DFT results

| Crystal | Symmetry | Theory | Remark | Bulk modulus [GPa] |
|---|---|---|---|---|
| Ga2Al3O8 | C2/m, monoclinic | DFT (PBEsol) | - | 181 |
| TiMo2Al2 | P4/mbm, tetragonal | DFT (PBEsol) | - | 177 |
| Bi3InTe6 | Cmc21 | PET-OMat-S (machine-learned potential) | - | 23 |
| SrCuCrAs2 | I-4m2, tetragonal | DFT (PBEsol) | - | 64 |
| ordered NiSe1.5S0.5 | C2/m, monoclinic | rVV10 | - | 61 |
| Pt3Au2 | R-3m, rhombohedral | PET-OMat-S (machine-learned potential) | - | 193 |
| Ba8CaSe3Te6 | P31m, trigonal | PET-MAD-S 1.6 (machine-learned potential) | - | 34 |
| BeZnTe2 | Pna21, orthorhombic | DFT (PBEsol) | - | 55 |
| Ba4Al3InSn4H4 | P3m1, trigonal | MACE-MPA-0 (machine-learned potential) | - | 39 |
| Ta3Mo13 | Pm-3m | DFT (PBEsol) | - | 269 |
| La3Pd3Ge | Imm2, orthorhombic | DFT (PBEsol) | - | 77 |
| Sn2Si3C2Ge3 | I-4m2, tetragonal | MACE-MPA-0 (machine-learned potential) | doubtful: it relaxed to a cell whose proportions differ from the given one's by over 8% | 92 |
| Zn5CdBe2S4Te4 | Cm, monoclinic | PET-OMAD-S+D3(BJ) (machine-learned potential) | - | 65 |
| Ag2SiSeTe2 | Cmc21 | MACE-MPA-0 (machine-learned potential) | - | 37 |
| scandium(III) telluride (Sc2Te3) | R-3, rhombohedral | WC | - | 39 |
| CdZnSiGeAs4 | I-4, tetragonal | DFT-LDA | - | 71 |
| Ca4Zn2N2BiSb | I4/mmm, tetragonal | DFT (PBEsol) | - | 68 |
| Zn2HgS3 | Cmc21, orthorhombic | Stillinger-Weber (force field) | - | 71 |
| NiCu8Ga6 | R-3, rhombohedral | PET-OMat-S (machine-learned potential) | - | 99 |
| Fe6NiPtN2 | Fm-3m, cubic | r2SCAN meta-GGA | doubtful: two programs disagree under PBEsol | 213 |
| Hf3Co2Zn3 | P-62m | DFT (PBEsol) | - | 139 |
| Cs2Cd2Br5Cl | I4/mmm | DFT (PBEsol) | - | 31 |
| Ag4PdSn | C2, monoclinic | r2SCAN meta-GGA | - | 106 |
| Mg4IrPtIn2 | P-6m2, hexagonal | PET-OMAD-S (machine-learned potential) | - | 89 |
| YNi2Ge | P63/mmc | DFT (PBEsol) | - | 104 |
| Sc5In3C4S4 | Cm | PET-OMat-S (machine-learned potential) | - | 115 |
| Hg8Zn4Se6TeS5 | Cm, monoclinic | Stillinger-Weber (force field) | - | 64 |
| Ca2Nb4IrPt3 | Amm2, orthorhombic | r2SCAN meta-GGA | doubtful: it relaxed to a cell whose proportions differ from the given one's by over 8% | 137 |
| BeZn3Se4 | P-43m, cubic | AM05+U | - | 66 |
| La2AuGe | P4/mmm, tetragonal | DFT (PBEsol) | - | 68 |
| ZrFeGa | P-62m, hexagonal | MACE-MPA-0 (machine-learned potential) | - | 122 |
| ZnCd4S4Se | P1, triclinic | Stillinger-Weber (force field) | - | 64 |